First-principles data

When Ho2Fe3Si5 (space group P4/mnc) (wavelength: 250, thickness: 10) is calculated with r²SCAN, for the best-conducting or the mean polarisation (remark: above a zero of ε1 at 0.55 eV that is too damped to count), the energy of the first plasmon for the polarisation of highest conductivity or averaged over polarisations is 19.02 eV. We ran r²SCAN on BaRhGeH (space group P4/nmm) and found that its ΔH_f is -0.75 eV per atom. When the (10-10) surface of Si19As4 (space group P3m1) is calculated with r²SCAN (remark: may be polar), the surface formation energy is 1.39 J/m^2. We ran r²SCAN on W2FeB2 (space group Immm) and found that its shear modulus is 201 GPa and its Young's modulus E is 497 GPa. We ran Boltzmann equation in PET-MAD, on a structure that the potential relaxed and DFT didn't on CsBaVO4 (space group P212121) (temperature: 300) and found that its wave-like tunneling fraction of κ_L at room temperature from the Boltzmann transport equation with a machine learning potential is 37.29 %, its 4-phonon scattering normalised by total scattering for heat-transporting modes at room temperature (phonon Boltzmann equation, MLFF) is 16.9 %, its Λ_50 at room temperature (phonon BTE, MLIP) is 4.0 nm, its phonon thermal conductivity along a at room temperature from the BTE with MLIP force constants is 0.67 W/(m·K), its lattice thermal conductivity along the b axis at room temperature from the Boltzmann transport equation with a machine-learning potential is 0.87 W/(m·K) and its c-axis lattice thermal conductivity at room temperature from the Boltzmann transport equation with a machine-learned potential is 0.57 W/(m·K). We ran r²SCAN on MoRe4N3 (space group P-6m2) and found that its bulk elastic modulus is 407 GPa. When TiWO5 (space group C2/m) is calculated with r²SCAN, the ΔH_f is -2.68 eV per atom. When Pb2ThS4 (space group I-42d) (wavelength: 193) is calculated with HSE06, the refractive index n at 193 nm from the HSE06 band structure is 1.67 and the HSE06 birefringence at 193 nm is 0.101. When Y2CS (space group R-3m) (wavelength: 850, thickness: 600, diameter: 5, bias: 1.2, gap: HSE06, bands: hse06) is calculated with a photodiode's simulation (drift-diffusion, with HSE06's gap and carriers and r²SCAN's spectrum), the photodiode f_3dB is 55.50 GHz, the photodiode quantum efficiency (QE) at 850 nm is 100 %, the bandwidth-efficiency product is 55.50 GHz and the saturation photocurrent density is 19668.0 A/cm². We ran r²SCAN on La3Os (space group R-3c) and found that its total magnetic moment per atom is 0.00 Bohr magnetons per atom. We ran r²SCAN+U on RbNiO2 (space group C2/m) (remark: the magnetic order is undecided) and found that its total magnetic moment per atom is 0.25 Bohr magnetons per atom. We ran r²SCAN+U on CuTa2O6 (copper(II) tantalate) (space group Pbcn) and found that its bulk elastic modulus is 153 GPa.